First-principles data

PBEsol on HSE06 geometries predicts that the complex formed by nitrogen replacing oxygen and nitrogen replacing oxygen in baddeleyite (ZrO₂) (charge -1, spin 1/2, on the O site with 4 Zr at a mean 2.21 Å and the O site with 4 Zr at a mean 2.21 Å, about Ci symmetry, nucleus: Zr with 6 O at 2.05 to 2.30 Å and 1 N at 2.18 Å, 2.18 Å from the atom with the most spin, mean of 2 alike) (remark: this charge is never the stable one; the isotropic part is numerically unsure by about 3 MHz; the isotropic part lacks core polarization) has a ⁹¹Zr isotropic hyperfine coupling constant of -10.7 MHz.